Calculated properties

KTlMn2Cl6 (space group C2/c) / HSE06 / calculated direct band gap: 5.41 eV / calculated band gap in the presence of spin-orbit coupling: 5.13 eV
Nb-Pt-Ga compound NbPtGa (space group F-43m) / HSE06 / calculated direct band gap: 1.07 eV / calculated band gap in the presence of spin-orbit coupling: 0.92 eV / calculated direct band gap with SOC: 0.92 eV
Cs2ZrAs2O6 (space group P-3m1) / HSE06 / calculated direct band gap: 4.55 eV / calculated band gap in the presence of spin-orbit coupling: 4.38 eV
Ni(HSeO3)2·4H2O (space group C2/c) / HSE06 / calculated direct band gap: 5.85 eV
Na2CaRuO4 (sodium calcium ruthenium oxide) (space group Imma) / r2SCAN / calculated direct band gap: 0.99 eV
CsRb2Bi2Br9 (cesium rubidium bismuth bromide) (space group P-3m1) / HSE06 / calculated direct band gap: 3.11 eV / calculated band gap in the presence of spin-orbit coupling: 2.19 eV / calculated direct band gap with SOC: 2.37 eV
C6H3FeN2O5 (space group C2/c) / HSE06 / calculated direct band gap: 2.15 eV
ordered Mg0.5Zn0.5S (space group Cm) / HSE06 / calculated direct band gap: 3.87 eV / calculated band gap in the presence of spin-orbit coupling: 3.85 eV
Sc-Ta-Pd-Sn compound ScTaPd2Sn2 (space group Pmn21) / r2SCAN / calculated direct band gap: 0.55 eV / calculated band gap in the presence of spin-orbit coupling: 0.41 eV
C4H7BrINS2 (space group Cc) / HSE06 / calculated direct band gap: 3.44 eV / calculated band gap in the presence of spin-orbit coupling: 3.38 eV / calculated direct band gap with SOC: 3.38 eV
TlRuO4Cl (space group C2/m) / HSE06 / calculated direct band gap: 1.47 eV / calculated band gap in the presence of spin-orbit coupling: 1.43 eV / calculated direct band gap with SOC: 1.48 eV
RbNpIrO6 (rubidium neptunium iridium oxide) (space group Imma) / HSE06 / calculated direct band gap: 1.11 eV